tetragonal MoMnIr6 (P4/mmm, #123) by r2SCAN => Fermi-level density of states g(EF) in the presence of SOC 0.63 per eV per atom
tetragonal LaCoSb2 (P4/nmm, #129) by r2SCAN => Fermi-level density of states g(EF) in the presence of SOC 0.41 per eV per atom
orthorhombic La3SbP (Pnma, #62) by r2SCAN+rVV10 => Fermi-level density of states g(EF) in the presence of SOC 0.51 per eV per atom
orthorhombic La5Sn2Bi2 (Cmce, #64) by r2SCAN+rVV10 => Fermi-level density of states g(EF) in the presence of SOC 0.66 per eV per atom
tetragonal Sc2AuZn (P4/mmm, #123) by r2SCAN => Fermi-level density of states g(EF) in the presence of SOC 0.38 per eV per atom
Hf2TiNi2Pd2As4 (Pm) by r2SCAN => Fermi-level density of states g(EF) in the presence of SOC 0.12 per eV per atom
monoclinic Tl2ScSbTe4 (P2/m, #10) by r2SCAN+rVV10 => Fermi-level density of states g(EF) in the presence of SOC 0.008 per eV per atom
hexagonal ordered SrAuSb0.5As0.5 (P-6m2, #187) by r2SCAN+rVV10 => Fermi-level density of states g(EF) in the presence of SOC 0.05 per eV per atom
cubic Ca2InSn (Fm-3m, #225) by r2SCAN => Fermi-level density of states g(EF) in the presence of SOC 0.52 per eV per atom
monoclinic Ti3SbN (C2/m, #12) by r2SCAN => Fermi-level density of states g(EF) in the presence of SOC 0.56 per eV per atom
FePt4 (I4/m) by r2SCAN => Fermi-level density of states g(EF) in the presence of SOC 1.05 per eV per atom, cohesive energy including spin-orbit coupling 5.22 eV/atom
trigonal Bi3Te2Se (P-3m1, #164) by r2SCAN+rVV10 => Fermi-level density of states g(EF) in the presence of SOC 0.04 per eV per atom
Ta3W2Mo (P4/mmm) by r2SCAN => Fermi-level density of states g(EF) in the presence of SOC 0.74 per eV per atom
tetragonal Pd3Pt4Ge (I4/mmm, #139) by r2SCAN => Fermi-level density of states g(EF) in the presence of SOC 0.98 per eV per atom
monoclinic La3NiPt (P21/m, #11) by r2SCAN => Fermi-level density of states g(EF) in the presence of SOC 0.76 per eV per atom, cohesive energy including spin-orbit coupling 4.86 eV/atom
hexagonal V2Cu3Sb4 (P63/mmc, #194) by r2SCAN => Fermi-level density of states g(EF) in the presence of SOC 0.29 per eV per atom
FeRh4Ir (Pmmm) by r2SCAN => Fermi-level density of states g(EF) in the presence of SOC 1.24 per eV per atom, cohesive energy including spin-orbit coupling 5.38 eV/atom
Zr2IrPt (Pmc21) by r2SCAN => Fermi-level density of states g(EF) in the presence of SOC 0.86 per eV per atom, cohesive energy including spin-orbit coupling 6.75 eV/atom
RbReCl6 (C2/c) by r2SCAN+rVV10 => Fermi-level density of states g(EF) in the presence of SOC 0.47 per eV per atom
tetragonal Zr2WPt (P4/mmm, #123) by r2SCAN => Fermi-level density of states g(EF) in the presence of SOC 0.63 per eV per atom, cohesive energy including spin-orbit coupling 6.47 eV/atom
Ta2Ni3Pt4 (C2/m) by r2SCAN => Fermi-level density of states g(EF) in the presence of SOC 0.61 per eV per atom, cohesive energy including spin-orbit coupling 6.05 eV/atom
monoclinic SnIr2Te6 (C2/m, #12) by r2SCAN+rVV10 => Fermi-level density of states g(EF) in the presence of SOC 0.41 per eV per atom
hexagonal TaNbCAs (P-6m2, #187) by r2SCAN => Fermi-level density of states g(EF) in the presence of SOC 0.31 per eV per atom
monoclinic Ag5Ge2Te7 (C2, #5) by r2SCAN+rVV10 => Fermi-level density of states g(EF) in the presence of SOC 0.35 per eV per atom